First-principles data

W2ReMoSn2 [Cmcm] by DFT-r2SCAN → volume 18 Å³/atom